DFT results

1. gallium zinc oxide (amorphous, 1 Ga per 2 Zn), Zn atom (neighbours O at 2.00, 2.13 and 2.14 Å; H at 1.65 Å; nearest metal Zn at 2.81 Å; 1.65 Å from the defect) at an O vacancy holding one H (charge 0; as H on metal; the missing O was bonded to 1 Ga and 2 Zn; nearest metals Zn at 1.7 Å, Ga at 1.9 Å, Zn at 2.3 Å, Zn at 3.2 Å and Zn at 3.4 Å): LAK on r2SCAN geometries (remark: not checked against measurements; a learned potential made the glass; it may ionize in a larger cell; the isotropic part lacks core polarization; this form is never the stable one in HSE06) isotropic ⁶⁷Zn hyperfine coupling -9.8 MHz, principal ⁶⁷Zn hyperfine value (smallest in size) -1.2 MHz, principal ⁶⁷Zn hyperfine value (middle in size) -11.4 MHz, principal ⁶⁷Zn hyperfine value (largest in size) -16.9 MHz
2. gallium zinc oxide (amorphous, 1 Ga per 5 Zn), Zn atom (neighbours O at 1.93, 1.98, 2.01 and 2.09 Å; nearest metal Zn at 2.76 Å; 2.12 Å from the defect) at an O vacancy holding one H (charge 0; as H on metal; the missing O was bonded to 4 Zn; nearest metals Zn at 1.8 Å, Zn at 1.9 Å, Zn at 2.1 Å, Zn at 2.4 Å and Zn at 3.6 Å): HSE06 on r2SCAN geometries (remark: not checked against measurements; a learned potential made the glass; the isotropic part lacks core polarization; this form is never the stable one in HSE06) isotropic ⁶⁷Zn hyperfine coupling 13.7 MHz, principal ⁶⁷Zn hyperfine value (smallest in size) 12.8 MHz, principal ⁶⁷Zn hyperfine value (middle in size) 13.2 MHz, principal ⁶⁷Zn hyperfine value (largest in size) 15.1 MHz
3. gallium zinc oxide (amorphous, 2 Ga per 1 Zn), Zn atom (neighbours O at 1.96, 1.98, 2.01 and 2.05 Å; nearest metal Ga at 2.71 Å; 6.53 Å from the defect) at an O vacancy holding one H (charge 0; as H on metal; the missing O was bonded to 2 Ga and 1 Zn; nearest metals Ga at 1.6 Å, Zn at 1.8 Å, Ga at 3.0 Å, Zn at 3.3 Å and Ga at 3.4 Å): HSE06 on r2SCAN geometries (remark: not checked against measurements; a learned potential made the glass; the isotropic part lacks core polarization; this form is never the stable one in HSE06) isotropic ⁶⁷Zn hyperfine coupling 4.3 MHz, principal ⁶⁷Zn hyperfine value (smallest in size) 3.9 MHz, principal ⁶⁷Zn hyperfine value (middle in size) 4.5 MHz, principal ⁶⁷Zn hyperfine value (largest in size) 4.6 MHz
4. amorphous Ga-Zn oxide (Ga:Zn = 1:1), metal with the most spin at an O vacancy holding one H (charge 0; with one electron trapped on metals): r²SCAN (remark: not checked against measurements; a learned potential made the glass; the isotropic part lacks core polarization; such forms are almost never the stable ones; most sites may ionize in a larger cell; some sites aren't minima in HSE06) isotropic ⁶⁷Zn hyperfine coupling (mean over 9 sites where that is Zn) 487 MHz, isotropic ⁶⁷Zn hyperfine coupling (lowest of 9 sites where that is Zn) 340 MHz, isotropic ⁶⁷Zn hyperfine coupling (highest of 9 sites where that is Zn) 721 MHz, scatter (1σ) of the isotropic ⁶⁷Zn hyperfine coupling (over 9 sites where that is Zn) 145 MHz